Calculated properties

formula & symmetry & theory & result \\
\hline
EuIr4In2Ge4 & I-42m & PBEsol+U & C11 260 GPa; C12 63.8 GPa; C13 111 GPa; C33 242 GPa; C44 97.6 GPa; C66 66.3 GPa \\
Gd5V2O12 & #5 & r2SCAN+U and HSE06 & C44 56.7 GPa; C55 73.8 GPa; C66 69.0 GPa; C15 8.2 GPa; C25 5.6 GPa; C35 4.5 GPa \\
EuB4O7 & Pmn21 & r2SCAN and HSE06 & C44 118 GPa; C55 135 GPa; C66 131 GPa \\
Cu2InAlS4 & #121 & r²SCAN & C11 109 GPa; C12 73.1 GPa; C13 66.9 GPa; C33 105 GPa; C44 42.9 GPa; C66 48.5 GPa \\
BaAg2SiSe2S2 & C2 & r2SCAN+rVV10 and r2SCAN & C46 -5.0 GPa \\
MgMn2SnO6 & #146 & r2SCAN+U and HSE06 & C15 -1.1 GPa \\
CuAuGa2O4 & #187 & r²SCAN & C11 265 GPa; C12 100 GPa; C13 109 GPa; C33 489 GPa; C44 29.9 GPa \\
CuCdAlS3 & #8 & r²SCAN & C44 34.2 GPa; C55 31.1 GPa; C66 18.2 GPa; C15 -3.5 GPa; C25 -8.9 GPa; C35 13.8 GPa \\
Pb4Zr3TiO12 & #6 & r²SCAN & C46 12.7 GPa \\
BaZn(BO3)F & #174 & r²SCAN & C11 154 GPa; C12 76.8 GPa; C13 61.0 GPa; C33 129 GPa; C44 23.6 GPa \\
HgZn3Te4 & Pmn21 & r2SCAN+rVV10 and r2SCAN & C11 79.5 GPa; C12 38.6 GPa; C13 28.7 GPa; C22 79.5 GPa; C23 28.7 GPa; C33 97.7 GPa \\
Mg2TeSe & #160 & r2SCAN+rVV10 and r2SCAN & C11 68.3 GPa; C12 32.8 GPa; C13 28.9 GPa; C33 73.9 GPa; C44 12.6 GPa; C14 -6.2 GPa \\
ThNiSn & F-43m & r²SCAN & C11 227 GPa; C12 44.6 GPa; C44 36.1 GPa \\
AgAlGeSe4 & #82 & r2SCAN+rVV10 and r2SCAN & C16 -0.2 GPa \\
CaAl2As2O7 & R32 & r²SCAN & C11 154 GPa; C12 74.6 GPa; C13 30.1 GPa; C33 120 GPa; C44 16.1 GPa; C14 4.2 GPa \\
Cs3VO(CO3)(O2)2 & Cm & r²SCAN & C11 34.6 GPa; C12 16.9 GPa; C13 17.6 GPa; C22 38.2 GPa; C23 25.2 GPa; C33 42.7 GPa \\